Computed values

Compound & Symmetry & Case & Functional & Remark & Result & lab value \\
\hline
cubic Au$_{2}$Si & Fm$\bar{3}$m & - & r2SCAN meta-GGA & - & calculated energy band gap 0.0 eV & - \\
monoclinic Sn$_{2}$H$_{4}$O$_{2}$SSe & Pc & - & DSH & - & calculated energy band gap 4.0 eV & - \\
tetragonal FeCo$_{2}$Ga & P4/mmm & - & SevenNet-0 (machine-learned potential) & without LO-TO splitting & highest phonon wavenumber at q = 0 (without LO–TO splitting) 269 cm^-1 & - \\
cubic Ir$_{3}$Cd$_{7}$ & Im$\bar{3}$m & -1% (111) biaxial strain & GGA-PBEsol & - & atomic volume 20 Å^3/atom & - \\
monoclinic Mo$_{3}$WO$_{12}$ & Cm & +3% (001) biaxial strain & r²SCAN+rVV10 & - & energy relative to the unstrained structure 16.23 meV atom⁻¹; half-trace of the in-plane stress tensor (compression negative) 6.698 GPa & - \\
cubic PdTe & Fm$\bar{3}$m & +1% (001) biaxial strain & r²SCAN+rVV10 & - & density of states N(E) averaged over approximately E$_{F}$ ± 0.2 eV 0.579 states/eV per atom; average Fermi velocity 9.930 10⁵ m/s; energy relative to the unstrained structure 3.074 meV atom⁻¹; half-trace of the in-plane stress tensor (compression negative) 2.297 GPa & - \\
cubic IrAl$_{2}$ & Fm$\bar{3}$m & - & HSE12s & - & density of states N(E) averaged over approximately E$_{F}$ ± 0.2 eV 0.370 states/eV per atom; average Fermi velocity 9.784 10⁵ m/s & - \\
hexagonal Ti$_{4}$InN$_{2}$S & P$\bar{6}$m2 & - & r2SCAN meta-GGA & - & atomic volume 13 Å^3/atom & - \\
4H-ZnS & - & P63mc symmetry prior to optimization & GGA-PBEsol & - & calculated minimum direct band gap 2.121 eV & band gap = 3.85 eV (4H) \\
CdZn2Se2Te & P3m1 & - & SCAN & doubtful: the gap is so narrow that the bands may be inverted & average electron effective mass 0.08 m_e & - \\
HfTi4C4P & I4/mmm & - & r2SCAN meta-GGA & - & density 6.226 g/cm^3; average distance from each atom to its closest neighbor 2.121 Å; length of lattice vector a 3.279 Å; cell length c 22.27 Å; mean Ti-site bond distance (CN = 6) 2.277 Å & - \\
HfTi2S4Se2 & P-3m1 & on the lattice of HfZr2S4Se2 & HSEsol & - & calculated minimum direct band gap 1.007 eV; median optical transition energy 3.426 eV & - \\
HfTiP & P-62m & -1% uniaxial strain along [11-20] & WC & - & density of states N(E) averaged over approximately E$_{F}$ ± 0.2 eV 0.871 states/eV per atom & - \\
orthorhombic CH$_{2}$ClI & Pna2$_{1}$ & - & PBEsol+D3(BJ) & - & average electron effective mass 1.63 m_e & - \\
hexagonal IrGa$_{2}$Al$_{6}$ & P$\bar{6}$2m & - & WC & - & calculated energy band gap 0.0 eV & - \\
MnFe3PtNi3 & Cm & +1.2% shear strain between [010] and [001] & HSE06 hybrid DFT & not the ground state & calculated energy band gap 0.0 eV & - \\
rhombohedral Cd$_{4}$La$_{3}$LuPd$_{8}$ & R$\bar{3}$m & - & PET-OMat-S (machine-learned potential) & - & bulk modulus B$_{0}$ 70 GPa & - \\
tetragonal VNi$_{2}$Zn$_{3}$ & P4/mmm & - & r2SCAN meta-GGA & - & density of states N(E) averaged over approximately E$_{F}$ ± 0.2 eV 0.555 states/eV per atom & - \\
tetragonal NiSiP$_{2}$ & P$\bar{4}$m2 & ordered P$\bar{4}$m2 structure & r2SCAN meta-GGA & - & atomic volume 17 Å^3/atom & - \\
hexagonal Mo$_{2}$TiN & P6$_{3}$/mmc & - & SevenNet-0 (machine-learned potential) & - & ΔH$_{f}$ -0.4 eV per atom & - \\
hexagonal NbNi$_{7}$ & P$\bar{6}$m2 & - & GGA-PBEsol & - & ΔH$_{f}$ -0.1 eV per atom & - \\
tetragonal Mg$_{2}$Ti$_{2}$Ir$_{2}$InAl & P$\bar{4}$m2 & +1% (001) biaxial strain, out-of-plane dimension fixed & HSE06 hybrid DFT & - & calculated energy band gap 1.2 eV & - \\
orthorhombic SrS$_{3}$ & Aea2 & +2.4% (001) biaxial strain & r2SCAN meta-GGA & - & atomic volume 26 Å^3/atom & - \\
rhombohedral Ti$_{2}$V$_{2}$C$_{3}$ & R3m & at p = 12 GPa & r2SCAN meta-GGA & doubtful: the average over energy may be far from the value at the Fermi level itself, and can even change the other way & density of states N(E) averaged over approximately E$_{F}$ ± 0.2 eV 0.400 states/eV per atom & - \\
tetragonal PuRh$_{2}$Si$_{2}$ & I4/mmm & +2% (100) biaxial strain & r2SCAN meta-GGA & not the ground state & density of states N(E) averaged over approximately E$_{F}$ ± 0.2 eV 0.711 states/eV per atom; electron spin polarization in an energy window around E$_{F}$ 45.43 %; maximum local spin moment 5.133 μB; energy relative to the unstrained structure 4.492 meV atom⁻¹; half-trace of the in-plane stress tensor (compression negative) 3.926 GPa & - \\
tetragonal EuAg$_{2}$Si$_{2}$ & I4/mmm & - & GGA-PBEsol & - & net spin moment 1.3 μ_B/atom & - \\
rhombohedral Pb$_{7}$Se$_{3}$Te$_{4}$ & R$\bar{3}$m & uniaxial strain ∥ [0001]: +1.6% & r2SCAN meta-GGA & - & length of lattice vector a 4.490 Å; cell length c 78.53 Å; density 7.987 g/cm^3; average distance from each atom to its closest neighbor 3.167 Å; shortest Se–X distance (X in the first shell) 3.118 Å; longest Se–neighbour distance in the first coordination sphere 3.121 Å & - \\
rhombohedral In$_{3}$Se & R$\bar{3}$m & - & DFT-LDA & doubtful: it includes the strain energy of another functional's geometry & ΔH$_{f}$ -0.2 eV per atom & - \\
cubic TaCo$_{2}$ & Fd$\bar{3}$m & ferromagnetic & r2SCAN meta-GGA & - & net spin moment 1.1 μ_B/atom & - \\
hexagonal KBaMo$_{6}$S$_{6}$ & P$\bar{6}$ & - & r2SCAN meta-GGA & - & density of states N(E) averaged over approximately E$_{F}$ ± 0.4 eV 0.334 states/eV per atom & - \\
orthorhombic Ag$_{2}$HgGeSe$_{4}$ & Pmn2$_{1}$ & - & HSE12s & - & calculated minimum direct band gap 0.706 eV & - \\
tetragonal Ca$_{2}$AlGaN$_{2}$ & P4mm & - & GGA-PBEsol & doubtful & density of states N(E) averaged over approximately E$_{F}$ ± 0.4 eV 0.167 states/eV per atom & - \\